Computed values

a-InGaZnO₄ at a low density of 5.24 g/cm³, O atom (of a hydroxyl; neighbours Zn at 2.00 Å (which has 4 O), Zn at 2.06 Å (4 O), Zn at 2.11 Å (4 O); H at 0.987 Å; 0.99 Å from the defect) at interstitial H (charge +1; as a hydroxyl; nearest metals Zn at 2.4 Å, Zn at 2.4 Å, Zn at 2.7 Å, In at 2.8 Å and Ga at 2.9 Å), broadening of 1 eV, energy axis shifted so the ZnO peak matches experiment; LAK with a full core hole on r2SCAN geometries (remark: such values missed their lab check; a learned potential made the glass; includes a lasting rearrangement of the glass); O K-edge onset energy (σ = 0.25 Mb) 533.48 eV; O K-edge absorption centroid position in the 528–548 eV window 539.41 eV; X-ray absorption peak energy Ep (O K edge, 1st of 3 peaks) 536.7 eV; O K-edge absorption peak energy (2nd of 3 peaks) 538.4 eV; E_peak (O K-edge absorption, peak 3 of 3) 539.7 eV
amorphous mixed oxide of indium, gallium and zinc in the atomic proportions 3:2:1, O atom (neighbours Ga at 1.91 Å (which has 4 O), Zn at 2.02 Å (4 O), In at 2.16 Å (6 O), In at 2.37 Å (6 O)), quenched sample no. 7, free of defects, convolved with a 1 eV broadening function, energies calibrated on the observed peak of ZnO; r2SCAN with half a core hole (remark: such values missed their lab check; a learned potential made the glass); O K-edge onset energy (σ = 0.25 Mb) 531.95 eV; O K-edge absorption centroid position in the 528–548 eV window 538.66 eV; X-ray absorption peak energy Ep (O K edge, 1st of 3 peaks) 534.0 eV; O K-edge absorption peak energy (2nd of 3 peaks) 536.6 eV; E_peak (O K-edge absorption, peak 3 of 3) 541.7 eV